{"formula": "TiTa2Al9", "sg": "Fmmm", "case": "+1% biaxial strain in the (001) plane", "xc": "DFT-PBE", "density of states within about 0.4 eV of the Fermi energy [states/eV per atom]": 0.267}
{"formula": "CuFe2Co2Ni7", "sg": "P-4m2", "case": "+3.38% shear strain between [110] and [001]", "xc": "DFT-PBEsol", "density of states within about 0.4 eV of the Fermi energy [states/eV per atom]": 0.993, "near-EF spin polarization [%]": -55.16, "highest spin magnetic moment among all atomic sites [Bohr magnetons]": 2.632, "E(ε) − E(0) [meV atom⁻¹]": 5.805, "shear stress component [GPa]": 5.196}